Computed values

r²SCAN run on SrPd5Bi2 (Immm) finished: unscreened Drude plasma frequency ħω_p = 3.74 eV, minimum unscreened plasma energy over polarizations = 3.55 eV, −ε′/ε″ (633 nm) = 0.35, solar absorptance of an opaque sample = 41 %, daylight transmission at 10 nm thickness = 33 %, width of the energy range where the principal components of Re ε differ in sign = 0.00 eV
r²SCAN run on VCu2Zn3 (P4/mmm) finished: spectral reflectance R(λ) at 450 nm = 59 %, spectral reflectance R(λ) at 550 nm = 62 %, spectral reflectance R(λ) at 633 nm = 62 %, spectral reflectance R(λ) at 650 nm = 62 %
r²SCAN run on Y2Fe7B3 (P6/mmm) finished: volume = 12.6 A^3/atom
r²SCAN+rVV10 run on Sr3LaTe4 (Cmmm) finished: ε″ (interband, 0.5 eV) = 0.13, ε″ (interband, 0.75 eV) = 1.0, ε″ (interband, 1 eV) = 1.1, ε″ (interband, 1.25 eV) = 1.6, ε″ (interband, 1.5 eV) = 0.99, ε″ (interband, 2 eV) = 0.48
r²SCAN run on CaBi2TcO6 (P21/c) finished: magnitude of e²qQ/h at the Bi site = 159 MHz, highest ν_NQR(Bi) = 26.0 MHz, Vzz(Tc) = 2.46 ×10²¹ V/m², η of the EFG at Tc = 0.64, magnitude of e²qQ/h at the Tc site = 7.68 MHz, highest ν_NQR(Tc) = 1.24 MHz
r²SCAN+U run on SrHfVO5 (C2/c) finished: hole eff. mass (b direction) = 2.8 m0, mh* at 17° from [101] = 3.1 m0, mh* at 12° from [10−1] = 9.2 m0
r²SCAN run on TiFe2Ir (F-43m) finished: DOS at EF = 0.34 per eV per atom
r²SCAN run on Mg4Cu2Ga5 (P2/m) finished: spectral reflectance R(λ) at 450 nm = 77 %, spectral reflectance R(λ) at 550 nm = 81 %, spectral reflectance R(λ) at 633 nm = 79 %, spectral reflectance R(λ) at 650 nm = 79 %
r²SCAN+rVV10 run on CuIn5Te8 (C2) finished: electron band mass = 0.16 m0
r²SCAN+U run on Ba4La2Cu2O9 (P-4n2) finished: magnetic moment per atom = 0.00 μB per atom
r²SCAN run on MnIr4CuGa2 (P4/mmm) finished: largest sphere-integrated spin magnetic moment = 3.60 Bohr magnetons
r²SCAN run on Y3Mg2Pt3 (P63/mcm) finished: G = 27.7 GPa, Young's modulus = 74.5 GPa, Poisson ratio = 0.35, crystal density = 8.61 g/cm3, B = 80.2 GPa, elastic anisotropy index Aᵁ = 0.41
r²SCAN run on HfMnSi (P4/nmm) finished: Vzz(Hf) = -10.2 ×10²¹ V/m², η of the EFG at Hf = 0.00, magnitude of e²qQ/h at the Hf site = 832 MHz, highest ν_NQR(Hf) = 178 MHz, Vzz(Mn) = 0.82 ×10²¹ V/m², η of the EFG at Mn = 0.00
r²SCAN run on HfTa2Ru3 (P4/mmm) finished: average Bader volume per Hf atom = 12.7 Å3, average Bader volume per Ta atom = 13.6 Å3, average Bader volume per Ru atom = 18.9 Å3
r²SCAN+rVV10 run on C14H10FN3O (P-1) finished: average Bader charge of C = 0.23 e, average Bader charge of H = 0.16 e, average Bader charge of O = -1.24 e, average Bader charge of N = -0.94 e, average Bader charge of F = -0.70 e
r²SCAN run on HfZr3Bi2 (Cmmm) finished: bismuth 6p occupation number per atom = 3.5, normalized first moment of the occupied Bi 6p projected density of states about EF = -3.61 eV